Computed values

crystal & space group & case & theory & result & expt. \\
\hline
RbBSe3 & P21/c & (010) surface, 12.3 Å film & revPBE+D3(BJ) & computed band gap 1.72 eV & - \\
AlScO$_3$ & R3c, rhombohedral & - & MACE-MPA-0+D3(BJ) (machine-learned potential) & elastic constant C44 105.7 GPa; Poisson's ratio (Hill average) 0.259; longitudinal speed of sound in a polycrystal 8.916 km/s; transverse speed of sound in a polycrystal 5.086 km/s; elastic Debye temperature 786.6 K & AlScO3 (Pnma): longitudinal speed of sound 9.25 km/s (polycrystal, bulk density 4.15 g/cm3); AlScO3 (perovskite, Pnma): transverse speed of sound 5.72 km/s (isotropic aggregate) \\
SiO2 & P6322 & Bi substituting for Si, 1 in 12 & PBE & lattice constant a 5.150 Å; lattice constant c 8.834 Å; mean distance from the doped site to its 4 nearest neighbours 2.115 Å; change in volume per atom 3.958 % & - \\
AlZnPd (110) & F$\bar{4}$3m, cubic & d$_{slab}$ = 8.3 Å & PBE & work function 4.07 eV & - \\